{"compound": "AgAlTe2", "space_group": "I-42d", "experimental value": "a = 6.309, c = 11.85 Å (chalcopyrite, 298 K)", "method": "r²SCAN", "mass per unit volume [g/cm3]": 5.277, "⟨dNN⟩ [Å]": 2.675, "unit-cell parameter a [Å]": 6.370, "c-axis lattice parameter [Å]": 12.10, "avg. distance from Al to its 4 NNs [Å]": 2.634}
{"compound": "Ti4FeCo3", "space_group": "Im-3m", "method": "GGA-PBEsol", "mass per unit volume [g/cm3]": 6.997, "⟨dNN⟩ [Å]": 2.538, "unit-cell parameter a [Å]": 5.861, "avg. distance from Fe to its 8 NNs [Å]": 2.538, "avg. distance from Co to its 8 NNs [Å]": 2.538}